Computed values

ZnTe(110)/GeSe(001) heterojunction | r2SCAN+rVV10 with HSE06 band edges | valence offset (film less substrate) -0.441 eV | conduction offset (film less substrate) 0.261 eV
monolayer HfSe2 on ZrTe2 | r2SCAN+rVV10 | unrelaxed work of separation 0.239 J/m² | spacing 3.52 Å | work function of the contact 5.03 eV | change of vacuum level on adding the sheet 0.0493 eV
CdTe(110)/YBO₃(100) heterojunction | r2SCAN+rVV10 with HSE06 band edges | valence offset (film less substrate) 2.98 eV | conduction offset (film less substrate) -2.85 eV
Ca₄As₂O(101) on top of rhombohedral Al₂O₃(0001) | r2SCAN+rVV10 | work of separation 2.12 J/m² | shortest distance across 2.32 Å | interface dipole -0.524 eV
CaNb₂O₆(010) on top of Lu₂WO₆(101) | r2SCAN+rVV10 | work of separation 2.47 J/m² | shortest distance across 1.98 Å | interface dipole -0.385 eV
Im-3m Cr(100) on I-42d AgInTe2(001) | r2SCAN+rVV10 (remark: this method failed a lab check: work of separation) | work of separation 1.95 J/m²
P4mm BaTiO3(100) on Fd-3m ZnAl2O4(100) | r2SCAN+rVV10 with HSE06 band edges | valence offset (film less substrate) 2.11 eV | conduction offset (film less substrate) -0.644 eV
Ge(110)–W₅Si₃ interface | r²SCAN | interface energy 1.41 J/m²
TiRu(100) on top of hexagonal CdS(112̄0) | r2SCAN+rVV10 (remark: this method failed a lab check: work of separation) | work of separation 2.35 J/m²
Ag(100)/Li₂S(111) Schottky contact | r2SCAN+rVV10 with HSE06 band edges (remark: this method failed a lab check: a barrier's change between two metals on one substrate) | electron barrier 1.92 eV | hole barrier 2.40 eV
SnS₂(0001) on top of Sr₂PdO₃(001) | r2SCAN+rVV10 | work of separation 0.556 J/m² | shortest distance across 3.15 Å | interface dipole 2.53 eV
R-3 MgTiO3(01-12) on Fd-3m Si(110), fit 2 | r2SCAN+rVV10 with HSE06 band edges | valence offset (film less substrate) -4.01 eV | conduction offset (film less substrate) 0.141 eV
TmAu(110) on top of SrCaGe(100) | r2SCAN+rVV10 | shortest distance across 2.89 Å | interface dipole 1.53 eV
LaRh6Sb4 in P-6m2 | r2SCAN+rVV10 | shear modulus 53 GPa | Young's modulus 143 GPa
Bi₂Al₄O₉(100)/Bi₂GeO₅(100) heterojunction, coincidence cell 2 | r2SCAN+rVV10 with HSE06 band edges | valence offset (film less substrate) 0.832 eV | conduction offset (film less substrate) 1.16 eV
K₂Se(110) on top of GaAs(110) | r2SCAN+rVV10 | work of separation 0.645 J/m² | shortest distance across 2.45 Å | interface dipole -2.22 eV
I41md TaP(103) on R-3m KSmS2(10-11) | r2SCAN+rVV10 | shortest distance across 2.29 Å | interface dipole 1.85 eV
MnSe(100) on top of CdZnTe₂(100) [zincblende (110)] | r2SCAN+rVV10 | work of separation 0.299 J/m² | shortest distance across 2.94 Å | interface dipole -0.126 eV
Cmcm InPO4(011) on Cmcm Ta3N5(110) | r2SCAN+rVV10 with HSE06 band edges | valence offset (film less substrate) -1.80 eV | conduction offset (film less substrate) 0.488 eV
amorphous Zr0.7P0.3O2.15 on 4H-SiC | r2SCAN with hybrid band edges (remark: a learned potential made the glass) | hole barrier 2.36 eV
AuSn(101̄0)/SrTiO₃(100) Schottky contact, coincidence cell 2 | r2SCAN+rVV10 with HSE06 band edges (remark: this method failed a lab check: a barrier's change between two metals on one substrate) | electron barrier 0.433 eV | hole barrier 2.90 eV
interface between Ir(001) and Ti-terminated tetragonal perovskite-type PbTiO₃(100) | r2SCAN+rVV10 | spacing 1.71 Å
PbO(100)/GeSe(100) heterojunction | r2SCAN+rVV10 with HSE06 band edges | valence offset (film less substrate) -0.727 eV | conduction offset (film less substrate) 0.840 eV
InSe(0001) (P6̄m2) on top of BaAgP(0001) | r2SCAN+rVV10 | work of separation 0.477 J/m² | shortest distance across 3.21 Å | interface dipole 2.45 eV
BaNb₄O₆(001) on top of Cu(100) | r2SCAN+rVV10 | work of separation 1.49 J/m² | shortest distance across 2.67 Å | contact potential -1.93 eV
Cd₂SeTe(001)–Lu interface | r2SCAN with HSE06 band edges (remark: this method failed a lab check: a barrier's change between two contacts on one III–V crystal; this method failed a lab check: a barrier's change between two nitrides or other such compounds on Si or Ge) | electron barrier -0.185 eV | hole barrier 1.28 eV
KAuO₂(011)/TiO₂(110) (P4₂/mnm) heterojunction | r2SCAN+rVV10 with HSE06 band edges | valence offset (film less substrate) 0.125 eV | conduction offset (film less substrate) -0.350 eV
Fm-3m TiN(100) on R-3m RbTmS2(10-14) | r2SCAN+rVV10 | shortest distance across 2.46 Å | interface dipole 0.355 eV
TaC(100) on top of B(011̄2) | r2SCAN+rVV10 | shortest distance across 1.64 Å | interface dipole -1.22 eV
Nb₃W on HfO₂ | r²SCAN (remark: a learned potential made the glass; this method failed a lab check: effective work function on HfO₂) | effective work function 3.78 eV
interface between Ag(111) and lithiophosphate-type Li₃PO₄(010) | r2SCAN+rVV10 (remark: this method failed a lab check: a work of adhesion's change between two substrates) | work of separation 0.530 J/m² | work of adhesion (at most twice the metal's surface energy) 0.527 J/m² | contact angle 125 degrees
P42/mnm SnO2(110) on Pmn21 Ag3PS4(100) | r2SCAN+rVV10 with HSE06 band edges | valence offset (film less substrate) -2.31 eV | conduction offset (film less substrate) -1.75 eV